DFT results

HSE06 gives Mg$_4$Mo$_2$O$_9$ (space group C2/c) (remark: without spin-orbit coupling) a least vertical distance from the electrons' band to the next, near its edge, in HSE06, up to 5 eV of 0.00 eV.
PBEsol gives the (11$\bar{2}$4) surface plane of AlPtTi (space group P6$_3$/mmc) a work function of 4.31 eV.
r2SCAN predicts that GdSeF (space group P4/nmm) has a bulk modulus of 98 GPa.
r2SCAN+U gives Cu3MgFe2O8 (space group C2/m) a largest atomic moment of 3.70 μB, a magnetisation of 0.41 T, a size of the spin polarisation at Fermi level of 100 % and a lead of parallel spins over the best other order of -193 meV per magnetic atom.
r2SCAN+rVV10 predicts that the (0001) surface plane of Ba$_2$CdCu (space group P6$_3$/mmc) has a work function of 2.51 eV.
r2SCAN predicts that SrPd4Si4 (space group I4/m) has a magnetic moment of 0.00 μB/atom.
r2SCAN predicts that B$_{16}$Sc$_7$Y (space group P6/mmm) has a density of 3.86 g/cm³, an energy above competing phases of 16 meV/atom, a cohesive energy of 6.31 eV/atom and a states at Fermi level of 0.29 per eV per atom.
r2SCAN predicts that Ca$_3$Ga$_2$O$_6$ (space group I4/mmm) has a volume of 12.2 Å³/atom.
r2SCAN gives the (111) surface of La3Al (space group Pm-3m) a work function of 3.02 eV.
r2SCAN+rVV10 gives Ta3W2Mo4 (space group P-3m1) a surface energy of the lowest termination of the easiest face of 3.37 J/m² and a work function of the lowest termination of the easiest face of 4.79 eV.
r2SCAN+rVV10 gives S$_2$Sc (space group P2$_1$/c) (spin-unpolarized) a calculated band gap of 0.26 eV.
HSEsol predicts that HfSSe$_2$ (space group P2$_1$/m) has a calculated band gap of 1.06 eV.
r2SCAN gives Mn3Ir5 (space group Cmmm) a density of 16.97 g/cm³, an energy above competing phases of 37 meV/atom, a cohesive energy of 5.99 eV/atom and a states at Fermi level of 0.77 per eV per atom.
DD-RSH-CAM with spin-orbit coupling predicts that CdZn2Te3 (space group Cc) has a calculated excess of the least direct gap over the band gap by DD-RSH-CAM of 0.00 eV.
r2SCAN gives scheelite-type sodium neodymium tungstate (space group I$\bar{4}$) a volume of 13.4 Å³/atom.
r2SCAN predicts that BaCrO$_4$ (barium chromate) (space group I4$_1$/a) has a formation energy of -2.56 eV/atom. Experimentally, BaCrO4 (Pnma) has a formation enthalpy of -1428 kJ/mol (298 K).
RPBE gives the (001) surface plane of B19 PtV an adsorption energy of H by RPBE of -0.45 eV, an adsorption energy of S by RPBE of -1.963 eV and an adsorption energy of H less that of S by RPBE of 1.51 eV.
PET-MAD, on structures that it relaxed and DFT didn't gives the (111) surface plane of FeB (iron monoboride) (space group Cmcm) (remark: on (111), next to Fe) a barrier to splitting adsorbed H2 by a learned potential, which relaxed the structures of 0.07 eV and a transition-state energy for splitting H2 by a learned potential, which relaxed the structures of -0.58 eV.
r2SCAN gives Y5CuSe4 (space group C2/m) a magnetic moment of 0.00 μB/atom.
BEEF-vdW, on RPBE's structures gives the (10$\bar{1}$2) surface plane of CuPbSm (space group P6$_3$mc) an adsorption energy of OH by BEEF-vdW of -2.00 eV, an adsorption energy of Cl by BEEF-vdW of -2.70 eV and an adsorption energy of Cl less that of OH by BEEF-vdW of -0.70 eV.
r2SCAN gives CuPd$_3$ (space group R$\bar{3}$m) a density of 11.19 g/cm³, a cohesive energy of 4.08 eV/atom and a states at Fermi level of 0.975 per eV per atom.
r2SCAN predicts that Sr$_3$Ga$_3$NbSi$_2$O$_{14}$ (SNGS) (space group P321) has a bulk modulus of 104 GPa.
r2SCAN predicts that InScSe$_3$ (space group Cmc2$_1$) has a volume of 26.6 Å³/atom.
r2SCAN predicts that P$_3$S$_4$Y$_8$ (space group C2/m) has a formation energy of -2.00 eV/atom.
r2SCAN predicts that the (110) surface plane of GeNi$_9$Sr$_2$ (space group Cmmm) has a surface energy of 1.45 J/m2.
r2SCAN predicts that the (010) surface plane of Ba$_4$OSn$_2$ (space group P2$_1$/m) has an adsorption energy of whole N2 in r2SCAN of -0.85 eV.
r2SCAN+rVV10 gives HfSSi (space group P4/nmm) a formation energy of -1.30 eV/atom.
r2SCAN predicts that C$_3$N$_2$Ti$_8$ (space group R$\bar{3}$m) has a density of 4.78 g/cm³, an energy above competing phases of 16 meV/atom, a cohesive energy of 6.55 eV/atom and a states at Fermi level of 0.49 per eV per atom.
r2SCAN predicts that a neutral vacant Ga site (Va$_\text{Ga}$) in CrGaO$_3$ (space group R$\bar{3}$) has a change of the net moment by a vacancy of 1 μB.
PBEsol gives HfVGe (space group I4/mmm) a density of 10.39 g/cm³, an energy above competing phases of 14 meV/atom and a states at Fermi level of 0.49 per eV per atom.
r2SCAN predicts that the (104) surface plane of Ru$_4$Sc$_3$Ta (space group I4/mmm) has a work function of 3.65 eV.
the study of a defect (r2SCAN, against HSE06's band edges) gives a substitutional Cr impurity at the Mg site (Cr$_\text{Mg}$) in ordered Mg$_{0.75}$Cd$_{0.25}$S (space group P$\bar{4}$3m) a defect's formation energy in mid-gap, under the growth that favours it of 0.91 eV.